Simulation summary

tetragonal GaLi2S4Tl (I-4) by SOGGA → directional harmonic mean hole mass ⟨1/m_h*⟩⁻¹ 0.778 mₑ
trigonal As4CaMg5 (P-3m1), (10-10) biaxial strain, ε_∥ = -4.5%, ε_⊥ = 0 by HSE06 hybrid DFT → min. optical phonon freq. at Γ (imag. as negative) 76.97 cm^-1
YAP (AlO3Y), +2.4% uniaxial deformation along [100], cell otherwise fixed by DFT (PBEsol) → static relative permittivity 18; vs measured: unstrained AlO3Y (Pnma): static permittivity = 16 (298 K)
rock-salt CTa (Fm-3m), uniaxial [111] strain of +3% by DFT-LDA (remark: doubtful) → elastic strain energy 13.22 meV per atom
Al2SSe2 (Cc) by PET-OMAD-S (machine-learned potential) → ΔH_f -0.9 eV/atom
monoclinic C2Ge3Si3 (Cm) by r2SCAN meta-GGA (remark: without LO-TO splitting) → highest Γ-point phonon frequency 750 cm^-1
tetragonal MgRhZr2 (P4mm), +1.5% uniaxial deformation along [110], cell otherwise fixed by MS-B86bl → theoretical band-gap energy 0.0 eV
rhombohedral Ru (R-3m) by optB86b-vdW → average DOS within approximately ±0.2 eV of the Fermi level 0.890 states/eV per atom, mean magnitude of the group velocity on the Fermi surface 5.360 10⁵ m/s
CsLiAgCl2I (P21) by DFT-LDA (remark: doubtful) → directional harmonic mean hole mass ⟨1/m_h*⟩⁻¹ 1.693 mₑ
monoclinic Al2S3 (Cm) by r2SCAN+D3(BJ) → highest Γ-point phonon frequency of the simulation cell 549.7 cm^-1
monoclinic Al2InN4Sc (C2/m), at p = 2 GPa by DFT (PBEsol) → theoretical direct gap E_g,dir 2.060 eV
tetragonal GeTiZr (P4/nmm) by DFT (PBEsol) → incompressibility 120 GPa
rhombohedral Cd3GaLa4 (R-3m) by HSE06 hybrid DFT → ΔH_f -0.4 eV/atom
orthorhombic O4SiZn2 (Pbam) by PET-MAD-S 1.6+D3(BJ) (machine-learned potential) → incompressibility 189 GPa
Y3ZnAl3Si2 (P-62m) by DFT (PBEsol) → average DOS within approximately ±0.2 eV of the Fermi level 0.410 states/eV per atom, Hill shear modulus 57.53 GPa, polycrystalline Young's modulus (Hill) 142.3 GPa, elastic stiffness constant C11 149.6 GPa, elastic stiffness constant C12 56.62 GPa, elastic stiffness constant C13 60.76 GPa
trigonal AlN2Y (P3m1), uniaxial [1-100] strain of -1.5% by r2SCAN meta-GGA → cell parameter a 3.429 angstrom, unit cell dimension c 5.510 angstrom, volumetric mass density 4.218 g/cc, mean nearest-neighbour distance 1.970 angstrom, shortest Al nearest-neighbour distance 1.851 angstrom, first-shell Al bond distance (max.) 2.063 angstrom
cubic CoMn (Pm-3m) by LAK → average DOS within approximately ±0.2 eV of the Fermi level 1.214 states/eV per atom, mean magnitude of the group velocity on the Fermi surface 2.301 10⁵ m/s, spin polarisation near the Fermi level -80.32 %, largest atomic spin magnetic moment 3.478 Bohr magnetons
trigonal C3HfNb2 (P-3m1) by DFT (PBEsol) → incompressibility 231 GPa
orthorhombic NbPd2 (Immm) by rev-vdW-DF2 → average DOS within approximately ±0.2 eV of the Fermi level 0.626 states/eV per atom, mean magnitude of the group velocity on the Fermi surface 5.401 10⁵ m/s
trigonal N2SiZn (P3m1), at p = 9 GPa by HSE06 hybrid DFT → theoretical band-gap energy 2.3 eV
trigonal NiRu2 (P-3m1), (0001)-plane biaxial strain: +1.6% by HISS → average DOS within approximately ±0.2 eV of the Fermi level 0.902 states/eV per atom, mean magnitude of the group velocity on the Fermi surface 5.311 10⁵ m/s
Mn2Pt3Cu (P4/mmm) by r2SCAN meta-GGA → incompressibility 184 GPa
trigonal CGe4Si (P3m1), uniaxial [1-100] strain of +2.25% by r2SCAN meta-GGA → cell parameter a 3.806 angstrom, unit cell dimension c 9.207 angstrom, volumetric mass density 4.824 g/cc, mean nearest-neighbour distance 2.209 angstrom, shortest C nearest-neighbour distance 1.987 angstrom, first-shell C bond distance (max.) 2.311 angstrom
Pb2Zn2SSe3 (Pm) by HSE06 hybrid DFT → theoretical band-gap energy 0.4 eV